Computed values

Crystal & System & Functional & Remark & Result \\
\hline
the intermediate in the aqueous cleavage of the Si-O bond of Si(OSiH3)3-OSiH3 (a cluster model of SiO2) by HO2⁻ (keeping its O-O bond) & 3 further explicit waters, etchant at 1 mol/L, associative path; at this point: adduct & B3LYP-D4/C-PCM & - & Si-O distance (bond to the leaving group) 1.667 Å \\
V_Ga near the SiO₂/Al₀.₂₅Ga₀.₇₅N interface on the polar faces of Al₀.₂₅Ga₀.₇₅N & 5.8 Å into the Al₀.₂₅Ga₀.₇₅N from interface 1, the metal face, (0001), of Al₀.₂₅Ga₀.₇₅N against SiO₂, site bonded to 4 N & TASK & one site in one model; a metastable level in HSE06; the defect moves or rebonds away from this site; not converged with the cell's size; a broken-symmetry spin state; the same calculation in HSE06 missed its lab check & transition level above valence band of Al0.25Ga0.75N (+2/+1) 0.38 eV \\